First-principles data

compound, space group, system, functional, remark, magnetization M [μB per atom]
orthorhombic MoInO4, No. 65, "(010) surface plane, 13.6-Å-thick slab", GAM, -, 0.17
orthorhombic SrEuAg2Cu2Ge4, No. 21, -, r²SCAN, -, 0.68
orthorhombic FePd3Cu, No. 63, "(110) surface plane, 7.6-Å-thick slab", GGA-PBEsol, -, 0.84
orthorhombic MnFe2Co2, No. 69, "(010) surface plane, 7.9-Å-thick slab", r²SCAN, -, 2.68
NpCl4, I41/amd, -, r²SCAN, -, 0.60
Fe4IrAl5, -, "(110)-cut slab, ~8 Å thick, outermost Al replaced by Ga", r²SCAN, -, 1.01
Mn2NiO8, P-3, "sheet, 3 layers", rVV10, -, 0.18
orthorhombic CoCrAs2, No. 31, -, r²SCAN, -, 0.77
Eu2Rh2Al8SiGe3, I4mm, -, r²SCAN, -, 0.86
Cs2MoOF5, -, "(100)-cut slab, slab thickness ca. 10 Å, Miller indices {110} in the underlying cubic lattice, Br substitution at the outermost F positions", GGA-PBEsol, -, 0.11
tetragonal Ir2CoZn, No. 119, "(100) surface plane, 9.2-Å-thick slab", LDA, -, 0.19
cubic CsRb2CrF6, No. 225, -, LDA+U, -, 0.30
Fe2Ru3CoAl6, Amm2, -, WC, -, 0.24
Nb4Cr2RuPd, Pm, -, GGA-PBEsol, -, 0.26
tetragonal Nb4CrN5, No. 87, "(100) surface plane, 13.7-Å-thick slab", HSE, -, 0.21
tetragonal HfTa3Mn2Au18, No. 107, -, r²SCAN, doubtful, 0.47
trigonal SrRuFeO6, No. 149, "(11-20) surface plane, 10.1-Å-thick slab", WC, doubtful, 0.25
monoclinic CsMoO3, No. 11, "(110) surface plane, 8.0-Å-thick slab", GGA-PBEsol, -, 0.20
BaCo2O3, P2/m, -, r²SCAN+rVV10, -, 0.36
Ir5CoAl4, -, "(110)-cut slab, ~8 Å thick, outermost Co replaced by Cu", HISS, -, 0.21
Hf4MnRh3, P4/mmm, "(110) surface, 6.8 Å film", r²SCAN, -, 0.35
Sr2MnTeO6, I4/m, "(100) surface, 8.4 Å film", HISS, not the ground state, 0.37
orthorhombic CsNpCuS3, No. 63, -, GGA-PBEsol, -, 0.50
tetragonal HfZr3VN5, No. 107, -, GGA-PBEsol, not the ground state, 0.14
cubic cobalt disulfide (CoS2), No. 205, "(001) surface plane, 10.8-Å-thick slab", GGA-PBEsol, -, 0.00
cubic PrAu2In, No. 225, -, HSE, -, 0.52
rhombohedral nickel trifluoride (NiF3), No. 148, "(11-20) surface plane, 4.8-Å-thick slab", GGA-PBEsol, -, 0.25
UOS, P4/nmm, -, HSE, -, 0.67
PbMn2Cl6, P-31m, "(11-20) surface, 6.4 Å film", r²SCAN+rVV10, -, 1.11
monoclinic GdSbO4, No. 13, -, HLE17, -, 1.17
thortveitite-type manganese(II) pyroarsenate, -, "(110) surface plane, 5.2-Å-thick slab", r²SCAN+rVV10, not the ground state, 0.91
tetragonal CoPd4Al5, No. 123, "(101) surface plane, 11.6-Å-thick slab", HSE, -, 0.13